Simulation summary

At the rev-vdW-DF2 level, the elementary step C2H2* → CHC* + H* on NiAl(110) (Al/Ni termination, I precoverage 3.2 nm⁻²) (slab area 0.94 × 10⁻¹⁴ cm² per cell) (remark: the barrier may be too high, as the path starts above the reactants' lowest state) shows a d(C–H) at the transition state for the bond being cleaved of 1.56 Å, an abs(ν_imag) at the TS, rigid slab of 794 cm-1, a total net Bader charge of the adsorbed species in the TS geometry of -1.56 e and a zero-point energy correction to the forward activation energy of -0.16 eV.

According to DFT (LDA), polar o-ZrO2 with 18.8% of the cations replaced by Fe and 4.69% of the O sites left vacant as compensation (σ = 0, single SQS configuration, Zr26Fe6O61) (remark: not checked against measurements) has a calculated bandgap energy (counting any defect levels) of 0.23 eV.

According to r2SCAN+rVV10, polar o-ZrO2 with 6.25% of the cations replaced by Gd and 1.56% of the O sites left vacant as compensation (epitaxially strained to the (001) plane of the polar phase at -1% biaxial strain, in its own lowest-energy orientation, single Zr30Gd2O63 SQS) (remark: not checked against measurements) has a pseudocubic lattice parameter, shortest axis of 5.037 Å, an intermediate edge length of the pseudocubic cell of 5.160 Å and a longest edge of the pseudocubic cell of 5.224 Å.

According to r2SCAN with a full core hole, an O atom (neighbours Zn at 1.87 Å (which has 4 O), Zn at 1.94 Å (4 O), In at 2.03 Å (5 O)) in non-crystalline InGaZnO4 formed by cooling at 270 kelvin per picosecond (defect-free, melt-quenched sample 3, broadened by 1 eV, energy scale aligned to the experimental peak of ZnO) (remark: not checked against measurements; a learned potential made the glass) has an O K-edge XANES peak height (absolute cross section, peak 1 of 3) of 0.83 Mb, an O K-edge XAS peak cross-section (peak 2 of 3) of 0.74 Mb and an O K-edge XANES intensity at the top of peak 3 of 3 (as a cross section) of 0.74 Mb.

At the r2SCAN-D4//ωB97X-D3(BJ) level, the gas-phase dissociative ionization e⁻ + GaH(NMe2)2 → Ga(NMe2)2 + H⁺ + 2 e⁻ (remark: not checked against measurements) shows a thermochemical reaction threshold ΔE(0 K) of 16.94 eV.

According to DFT (r2SCAN), the (21-31) twin boundary in hcp Ru with H solute (one segregated atom for every 0.93 nm² of boundary) (remark: only its sign was checked against measurements; the host has moments that may be an artifact) has a Rice-Wang ΔW_sep per solute, most favorable free-surface site on either side of the fracture (< 0 embrittling) of -0.56 eV and a change in work of separation per unit area (solute at its most stable site on either fracture surface) of -0.10 J/m^2.

At the DFT (r2SCAN) level, an Ti atom inserted into amorphous Ta36Si14N50 (inserted into the largest voids, then relaxed, average over sites) (remark: a learned potential made the glass) shows a QTAIM charge of Ti at the equilibrium position of 1.72 e, a Bader volume of Ti at its equilibrium site of 9.2 Å3, a magnetic moment of Ti at its equilibrium site of 0.0 μ_B and a nearest-neighbor distance of Ti in the relaxed structure of 1.99 Å.

According to hybrid DFT (HSE06), wurtzite AlN with 4.17% Mg and 4.17% Sn on the cation sublattice (0 GPa, Al44Mg2Sn2N48 quasirandom supercell, single configuration, one polar domain) (remark: the same calculation in r2SCAN+rVV10 missed its lab check) has a d33 of 5.7 pm/V, a d31 of -2.3 pm/V, a d15 of -2.9 pm/V and a d33,f piezo coefficient of a clamped thin film (c-axis direction) of 4.29 pm/V.